According to DFT (r2SCAN), GaInAg<sub>2</sub>Ba (Imm2) has a Ba 5d contribution to N(E<sub>F</sub>) in states per eV per Ba atom of 0.47, an Ag 4d contribution to N(E<sub>F</sub>) in states per eV per Ag atom of 0.049, an In 5s contribution to N(E<sub>F</sub>) in states per eV per In atom of 0.046, an In 5p contribution to N(E<sub>F</sub>) in states per eV per In atom of 0.40, a Ga 4s contribution to N(E<sub>F</sub>) in states per eV per Ga atom of 0.042 and a Ga 4p contribution to N(E<sub>F</sub>) in states per eV per Ga atom of 0.54.

At the DFT (r2SCAN) level, La2Au3ZnGa4 (P-4m2) shows a La 5d contribution to N(E<sub>F</sub>) in states per eV per La atom of 0.75, a La 4f contribution to N(E<sub>F</sub>) in states per eV per La atom of 0.097, an Au 5d contribution to N(E<sub>F</sub>) in states per eV per Au atom of 0.095, a Zn 3d contribution to N(E<sub>F</sub>) in states per eV per Zn atom of 0.011, a Ga 4s contribution to N(E<sub>F</sub>) in states per eV per Ga atom of 0.038 and a Ga 4p contribution to N(E<sub>F</sub>) in states per eV per Ga atom of 0.38.

According to r2SCAN+U, CuCm<sub>2</sub>O<sub>4</sub> (I4/mmm) has a Cu 3d contribution to N(E<sub>F</sub>) in states per eV per Cu atom of 0.24, a Cm 6d partial density of states at the Fermi level per eV per Cm atom of 0.008, a Cm 5f partial density of states at the Fermi level per eV per Cm atom of 0.18 and an O 2p contribution to N(E<sub>F</sub>) in states per eV per O atom of 0.078.

According to DFT (r2SCAN), AuCu3-type UGe3 (Pm-3m) has a U 6d contribution to N(E<sub>F</sub>) in states per eV per U atom of 0.25, a U 5f contribution to N(E<sub>F</sub>) in states per eV per U atom of 1.87, a Ge 4s contribution to N(E<sub>F</sub>) in states per eV per Ge atom of 0.046 and a Ge 4p contribution to N(E<sub>F</sub>) in states per eV per Ge atom of 0.24.